formula  system  functional  remark  result
zinc-blende Si$_{0.5}$Ge$_{0.5}$  (H$_\text{i}$ + O$_\text{i}$) complex, an ordered alloy, charge 0, spin 1/2, about Cs symmetry, nucleus: Si with 1 H at 1.52 Å, 1 O at 1.63 Å and 2 Ge at 2.35 Å, 3.13 Å from the atom with the most spin  DD-PBE0 on HSE06 geometries  this charge is never the stable one; rough, as it's sensitive to the k-mesh; the isotropic part lacks core polarization  ²⁹Si isotropic hf coupling (A$_{xx}$ + A$_{yy}$ + A$_{zz}$)/3 -16.2 MHz; anisotropic HF interaction constant b for ²⁹Si (defined by A∥ = a + 2b) -2.05 MHz
benzotriazole adsorbed on bare Ru(0001)  associative (non-dissociative) adsorption at 0.99 nm⁻²  rev-vdW-DF2  the same calculation in r2SCAN+rVV10 missed its lab check  E$_{ad}$ (negative values indicate attraction to the surface) -2.79 eV
rutile SnO$_{2}$  B$_\text{O}$ defect, Δμ$_{i}$ = 0 for all elements, relative to the elemental phases  rev-vdW-DF2 with HSE06 band edges  not checked against measurements  midgap formation energy -0.09 eV; stable charge state q at midgap E$_{F}$ 3 e
a-C:H with a hydrogen content of 36 at.% (simulation cell C$_{96}$H$_{54}$)  reaction C=C + HF → C(F)-CH of one molecule with one C=C bond, at one 1.34 Å bond picked for a low transition state, with the attacked C bonded to 3 C, and the double bond's other C to 1 H and 2 C at angles of 116° and 128° to the bond  PBE0-D3(BJ) on r2SCAN+rVV10 geometries  barely checked against measurements; the glass is a bond-switching model; probably about 0.2 eV too low, to judge by coupled cluster on molecules  TS energy (relative to the isolated molecule and bare glass) 0.81 eV; activation barrier ΔE‡ referenced to the molecule's most stable precursor state at the bond 1.12 eV